{"compound": "Fe3CdSn", "space_group": "#160", "system": "+1.5% biaxial strain in the (0001) plane, other dimensions held", "method": "PBE", "magnetic moment per atom [Bohr magnetons per atom]": 1.3}
{"compound": "HfZrN2", "space_group": "#123", "method": "rev-vdW-DF2", "volume [Å^3/atom]": 12}